DFT results

Crystal; Case; Theory; Product ρλ of resistivity and mean free path (constant mean free path, along a) [×10⁻¹⁶ Ω m²]; Product ρλ of resistivity and mean free path (constant mean free path, along c) [×10⁻¹⁶ Ω m²]; Product ρλ of resistivity and mean free path (constant mean free path, from the conductivity's mean over directions) [×10⁻¹⁶ Ω m²]
D8m pentatungsten trisilicide; r2SCAN structure; r2SCAN + spin-orbit coupling; 15.9; 19.3; 16.9